* a-InGaZnO4 (cooling rate 270 K/ps), In atom (neighbours O at 2.11, 2.18, 2.20, 2.21, 2.33 and 2.49 Å; nearest metal Ga at 3.11 Å; 4.25 Å from the defect) at an O vacancy holding one H (charge 0; as H on metal; the missing O was bonded to 2 In and 1 Ga; nearest metals Ga at 1.9 Å, In at 2.3 Å, Zn at 2.7 Å, In at 2.7 Å and In at 3.6 Å): LAK on r2SCAN geometries (remark: not checked against measurements; a learned potential made the glass; it may ionize in a larger cell; the isotropic part lacks core polarization; this form is never the stable one in HSE06) isotropic hyperfine interaction with the indium-115 nucleus 176 MHz, smallest-magnitude principal value of the ¹¹⁵In hyperfine tensor 173 MHz, ¹¹⁵In hyperfine coupling tensor principal component (intermediate in magnitude) 174 MHz, ¹¹⁵In hyperfine interaction along the principal axis of strongest coupling 182 MHz
* amorphous In-Zn mixed oxide with a molar In-to-Zn ratio of 1:2, O atom (neighbours Zn at 1.92 Å (which has 4 O), Zn at 1.95 Å (4 O), In at 2.09 Å (6 O); 3.96 Å from the defect) at an O vacancy (charge 0; the missing O was bonded to 2 In and 2 Zn; nearest metals In at 1.5 Å, Zn at 1.9 Å, In at 2.6 Å, Zn at 3.0 Å and Zn at 3.0 Å): r2SCAN with half a core hole (remark: such values missed their lab check; a learned potential made the glass) O K-edge XANES onset shift (same atom, with defect minus without) -0.16 eV, E_centroid(with defect) − E_centroid(without defect) for the same atom's O K-edge absorption 0.10 eV
* clean Si(001)-2×1, reaction GeH3Cl(g) → GeH3* + Cl* (dissociative adsorption; the two halves go to facing atoms of two dimer rows) at whichever two nearby dimer atoms give the lowest path (bare Si and bare Si), 2.36 nm² cell: rev-vdW-DF2//r2SCAN+rVV10 (remark: not checked against measurements) adsorption energy prior to reaction, negative for binding -0.67 eV
* monoclinic HfO2 [P21/c], Lu on Hf's site next to Ta on Hf's site, in its lowest form at each charge: HSE06 (remark: not checked against measurements) lowest principal value of the force dipole tensor at defect charge q = 0 (positive when it dilates the crystal) -0.4 eV, second-largest principal component of the elastic dipole tensor for charge state 0 (positive if the defect expands the lattice) 1.8 eV, maximum eigenvalue of the elastic dipole tensor Pij for q = 0 (positive = expansive) 4.2 eV
* 2H-WSe2 [P63/mmc], P on Se's site next to a vacancy of Se, 2H polytype, at the measured lattice, charge -1, C1 symmetry, local vibrational mode: the 3rd highest of 3: PBEsol (remark: may lie within the host's longitudinal optical band) vibrational frequency in the harmonic approximation 310 cm-1
* a-C:H (36% H) containing one added Ge atom, q = 0, mean over supercells: r2SCAN (remark: the glass is a bond-switching model) Bader charge of germanium (Ge) at the beginning of the diffusion hop 0.68 e, total spin magnetic moment at the initial NEB endpoint 0.0 μB, d_min(Ge–X), X = any atom, migration initial state 1.81 angstrom, strain energy of the amorphous host at the initial state of the hop 2.37 eV
* MoSi2 [I4/mmm, #139], Mn(i): optB86b-vdW on r2SCAN geometries (remark: not checked against measurements; may not be converged with the cell's size) heat of solution of Mn from bulk manganese 4.23 eV
* HfO2 (polar orthorhombic, No. 29) doped with Al and V on 9.38% and 9.38% of the cation sites respectively, 0 GPa, Hf26Al3V3O64 quasirandom supercell, single configuration: LDA (remark: not checked against measurements) mean high-frequency relative permittivity 5.53
* the aqueous cleavage of the Si-N bond of SiF3-NHBH2 (a cluster model of SiBN) by water (helped by H3PO4), 3 further explicit waters, etchant at 1 mol/L, associative path: r2SCAN-D4/SMD//B3LYP-D4 (remark: this method missed its lab check; the change with temperature is unreliable; ωB97M-V's Si-N barriers are far below those from measured etch rates) log10 of the Eyring rate constant per bond (s⁻¹) at 80 °C and 1 M etchant 3.4, log10 of the Eyring rate constant per bond (s⁻¹) at 160 °C and 1 M etchant 3.1
* gaseous Sb(NHMe)3, name: tris(methylamido)antimony: G0W0@ωB97X-D3(BJ)//ωB97X-D3(BJ) (remark: not checked against measurements) electron binding energy of occupied level 2, numbered downward from the highest with degenerate levels taken together 8.5 eV, electron binding energy of occupied level 3, numbered downward from the highest with degenerate levels taken together 9.4 eV, electron binding energy of occupied level 4, numbered downward from the highest with degenerate levels taken together 10.2 eV, electron binding energy of occupied level 5, numbered downward from the highest with degenerate levels taken together 11.6 eV, electron binding energy of occupied level 6, numbered downward from the highest with degenerate levels taken together 12.2 eV, electron binding energy of occupied level 7, numbered downward from the highest with degenerate levels taken together 13.5 eV
* gaseous Si(SiMe3)Cl3, name: trichloro(trimethylsilyl)silane: binary-encounter-Bethe (BEB) theory on G0W0 levels//ωB97X-D3(BJ) (remark: not checked against measurements) electron ionization (EI) cross-section peak energy 68 eV
* clean (110) surface of tungsten, Cl atom (bonded to 3 W of the surface; one of 3 alike) of reacted PCl3 (split into P (on W) and 3 × Cl (on W)), areal coverage of 0.88 per square nanometer: PBEsol ΔSCF on r2SCAN+rVV10 geometries (remark: its lab check passed, but had no case like this; other products may be lower) Cl 2p3/2 binding energy (referenced to the Fermi level, calibrated to one measured line) 199.63 eV
* rearranged form of bare β-Ga2O3(010), recoil ejection of Ga from the surface, kick 50° from the outward normal at a random open azimuth to the Ga atom, which has 4 Ga-O bonds to the surface and lies 0.29 Å below the highest atom, 1.37 nm² cell at 0 K, one trajectory after a recoil of 20.55 eV: r2SCAN molecular dynamics ΔE_pot at 11.1 fs 3.10 eV, ΔE_pot at 23.45 fs 5.40 eV, ΔE_pot at 35.25 fs 6.92 eV, ΔE_pot at 49.18 fs 7.84 eV, ΔE_pot at 65.44 fs 8.44 eV, ΔE_pot at 80.62 fs 9.22 eV
* the reaction CH3NH* → CH3N* + H* on Sc/Si-terminated ScSi(010) (axes c < a < b): RPBE//rev-vdW-DF2 (remark: not checked against measurements) surface reaction energy ΔE, each adsorbate in its own cell 0.70 eV
* R3m InGaZnO4 with 11.1% of the Ga atoms replaced by P (1.4×10²¹ cm⁻³), ordered uncharged dopants of point symmetry m, crystal with separate gallium and zinc layers, r2SCAN-optimized lattice of the undoped material, spin-orbit effects ignored: TASK on r2SCAN geometries (remark: the same calculation in HSE06 missed its lab check; another form is close in energy, and other methods may prefer it) optical effective mass for E ∥ c (pure host, rigid bands, equal electron count) 1.08 mₑ, free-carrier optical mass for light polarized perpendicular to c (rigid-band host, equal electron concentration) 0.531 mₑ
* amorphous Ga-Zn mixed oxide with a molar Ga-to-Zn ratio of 1:2, Zn atom (bonded to 4 O; 3.96 Å from the defect) at an O vacancy holding one H (charge -1; as H on metal; the missing O was bonded to 3 Ga; nearest metals Ga at 1.5 Å, Ga at 1.9 Å, Ga at 2.0 Å, Zn at 2.5 Å and Zn at 3.4 Å): HSE06 on r2SCAN geometries (remark: such values missed their lab check; a learned potential made the glass; it may ionize in a larger cell; metals trap two of the electrons, and in HSE06 such forms are almost never as stable as charge +1) ⁶⁷Zn quadrupolar coupling constant C_Q -25.0 MHz